HSE run on In3Sc2Sr (No. 123), neutral Sc on the In site (13-fold site), relative to the pure elements, supercell of 24 atoms (remark: doubtful: it includes the strain energy of another functional's geometry) finished: defect formation energy = 1.42 eV
GGA-PBEsol run on ordered In0.375Ga0.375Al0.25N (No. 6), neutral missing N atom (site 8 of 8), relative to the pure elements, supercell of 32 atoms finished: defect formation energy = 2.91 eV
r²SCAN run on Mg3S2Se5Zn4 (No. 160), neutral missing Zn atom (site 3 of 4), relative to the pure elements, supercell of 42 atoms finished: defect formation energy = 4.06 eV
r2SCAN+D4 run on Cu2Si (P-62m), neutral Cu vacancy (12-fold site), 27-atom cell, Si-rich finished: defect formation energy = 0.30 eV